DFT results

C21H14BrNO (P-1) / r²SCAN+rVV10 / mean Bader basin volume (C): 10.3 Å³ / mean Bader basin volume (H): 6.5 Å³ / mean Bader basin volume (O): 12.3 Å³ / mean Bader basin volume (N): 22.0 Å³ / mean Bader basin volume (Br): 36.3 Å³
Co4Lu5Ge10 (No. 127) / r²SCAN / mean Bader basin volume (Lu): 14.5 Å³ / mean Bader basin volume (Co): 14.0 Å³ / mean Bader basin volume (Ge): 19.4 Å³
GaRh4Y4 (No. 12) / r²SCAN / mean Bader basin volume (Y): 15.9 Å³ / mean Bader basin volume (Rh): 26.1 Å³ / mean Bader basin volume (Ga): 17.6 Å³
SnCo2Zr6 (No. 71) / r²SCAN / mean Bader basin volume (Zr): 18.6 Å³ / mean Bader basin volume (Co): 20.8 Å³ / mean Bader basin volume (Sn): 30.4 Å³